Calculated properties

formula	symmetry	system	functional	remark	electron affinity at the semilocal level [eV]	semilocal ionisation potential IP = E_vac − E_V [eV]
YBiO4	P4212	(201) surface	r2SCAN+rVV10	-	5.88	7.45
N2 Ra1 Ti1	I-42d, No. 122	(101) surface plane	r2SCAN+rVV10	about 0.7 eV more on a face of like energy; the crystal distorts in a learned potential	-0.09	2.02
MgB7	Imma	(010) surface	r2SCAN+rVV10	from the mean of two faces 0.5 eV apart	2.90	4.56
O4 Ti1 Zn2	I-42d, No. 122	(110) surface plane	r2SCAN+rVV10	about 1.4 eV less on a face of like energy	4.80	8.52
Ba3 H1 N2 O2 P1	Pnma, No. 62	(011) surface plane	r2SCAN	about 0.4 eV less on a face of like energy	-0.23	2.52
Ca1 F6 Sn1	P-31c, No. 163	(10-10) surface plane	r2SCAN+rVV10	-	3.57	10.12
ordered In0.25Ga0.75As	P-43m, No. 215	(110) surface plane	r2SCAN+rVV10	-	4.32	5.09
O6 Sc1 Y3	R-3, No. 148	(21-34) surface plane	r2SCAN	about 0.3 eV less on a face of like energy	0.33	5.53
Cs1 Mg1 S1 Sc1 Se2	P21/m, No. 11	(001) surface plane	r2SCAN+rVV10	about 1.6 eV more on a face of like energy	0.66	2.84
cubic Sc2O3	Ia-3, No. 206	(111) surface plane	r2SCAN+rVV10	-	2.36	6.80
Bi1 Ga1 Se3	Ama2, No. 40	(010) surface plane	r2SCAN+rVV10	-	4.53	6.04
Cs3 Cu1 Li2 Te3	Cmme, No. 67	(001) surface plane	r2SCAN+rVV10	the crystal distorts in a learned potential	0.30	2.45